Calculated properties

Pt3Ag2 (C2/m) by r²SCAN -> electronic density of states near the Fermi level (within about 0.4 eV) 0.796 states/eV per atom
Hf2Ta2NbC5 (Cm), neutral point defect v_C (next to 3 Hf and 3 Nb), simulation box of 30 atoms by r²SCAN -> electronic density of states near the Fermi level (within about 0.4 eV) 0.230 states/eV per atom
Pt3In5Al (P3m1) by GGA-PBE -> electronic density of states near the Fermi level (within about 0.4 eV) 0.393 states/eV per atom
CoNi2Si6 (P-3m1) by revPBE -> electronic density of states near the Fermi level (within about 0.4 eV) 0.205 states/eV per atom
SrHg (Pm-3m) by WC -> electronic density of states near the Fermi level (within about 0.4 eV) 0.619 states/eV per atom
MnW3 (Fm-3m) by GGA-PBEsol -> electronic density of states near the Fermi level (within about 0.4 eV) 0.900 states/eV per atom, spin polarisation of the electronic states near the Fermi level 30.18 %, largest atomic spin magnetic moment 0.832 μB
C14 ScRu2, point defect Ti_Sc, with 8.33% titanium by GGA-PBEsol -> electronic density of states near the Fermi level (within about 0.4 eV) 1.016 states/eV per atom
TaSiC2 (P3m1), In substituting for Ta (site 1 of 4), 1 in 12 by GGA-PBE (remark: doubtful: the average over energy may be far from the value at the Fermi level itself, and can even change the other way) -> electronic density of states near the Fermi level (within about 0.4 eV) 0.202 states/eV per atom
HfTiSe2Te2 (P3m1) by rev-vdW-DF2 (remark: doubtful) -> electronic density of states near the Fermi level (within about 0.4 eV) 0.299 states/eV per atom
PtCoO2 delafossite, point defect Cu_Co, with 25% copper by r²SCAN -> electronic density of states near the Fermi level (within about 0.4 eV) 0.241 states/eV per atom, spin polarisation of the electronic states near the Fermi level -37.88 %, largest atomic spin magnetic moment 0.775 μB
NaAgSc2Te2Se2 (P4/mmm) by optB86b-vdW -> electronic density of states near the Fermi level (within about 0.4 eV) 0.315 states/eV per atom
In (indium) (Fm-3m) by TPSS -> electronic density of states near the Fermi level (within about 0.4 eV) 0.480 states/eV per atom
NbTi7Si8 (Pmmm), point defect Hf_Ti (site 2 of 5), 1 in every 14 substituted by GGA-PBE -> electronic density of states near the Fermi level (within about 0.4 eV) 0.624 states/eV per atom
MgAu2PbSn2 (R3m) by GGA-PBE -> electronic density of states near the Fermi level (within about 0.4 eV) 0.396 states/eV per atom
Sc3Al (P63/mmc), Y substituting for Sc, 8.33% Y by GGA-PBEsol -> electronic density of states near the Fermi level (within about 0.4 eV) 1.294 states/eV per atom
B1 scandium arsenide by DFT-LDA -> electronic density of states near the Fermi level (within about 0.4 eV) 0.159 states/eV per atom